Simulation summary

Sc4MnAg3 (space group P4/mmm) was studied in DFT-r2SCAN, where its d ln M/d ln V equals 0.57 and its bulk modulus (K) equals 80.1 GPa.

CrFe2GaN (space group C2/m) was studied in DFT-r2SCAN, where its d ln M/d ln V equals 1.27 and its bulk modulus (K) equals 138 GPa.

As₂BaCrCu (space group I4̄m2, no. 119) was studied in DFT-r2SCAN, where its d ln M/d ln V equals 0.44 and its bulk modulus (K) equals 58.6 GPa.

Ba₆InMg₂ (space group Fmmm, no. 69) was studied in DFT-r2SCAN, where its d ln M/d ln V equals 0.65 and its bulk modulus (K) equals 12.8 GPa.